Simulation summary

- amorphous InZnO_x (In/Zn = 2/1), In atom (neighbours O at 2.06, 2.06, 2.19 and 2.20 Å; nearest metal Zn at 2.73 Å; 1.78 Å from the defect) with the most spin in its sphere at an O vacancy with one H 2.6 Å away (charge 0; as H on metal; the missing O was bonded to 3 In and 1 Zn; the metals nearest to the vacant site are In at 1.8 Å, Zn at 1.9 Å, In at 2.2 Å, In at 2.7 Å and In at 3.4 Å): DFT-r2SCAN (remark: a learned potential made the glass; the structure isn't a minimum in HSE06; it may ionize in a larger cell; this form is never the stable one in HSE06) s contribution to the local spin moment in the PAW sphere 0.057 electrons, atomic p spin population (PAW sphere) 0.079 electrons, d spin density integrated over the atom's PAW sphere 0.014 electrons
- amorphous In-Ga-Zn oxide (In:Ga:Zn = 1:3:2), In atom (neighbours O at 2.10, 2.11, 2.11, 2.15 and 2.21 Å; nearest metal Ga at 3.04 Å; 4.73 Å from the defect) at an O vacancy holding one H (charge 0; as H on metal; the missing O was bonded to 1 In and 2 Ga; nearest metals Ga at 1.7 Å, In at 2.2 Å, Ga at 2.8 Å, Ga at 2.8 Å and Ga at 3.3 Å): LAK on r2SCAN geometries (remark: a learned potential made the glass; this form is never the stable one in HSE06) s contribution to the local spin moment in the PAW sphere 0.002 electrons, atomic p spin population (PAW sphere) 0.000 electrons, d spin density integrated over the atom's PAW sphere 0.000 electrons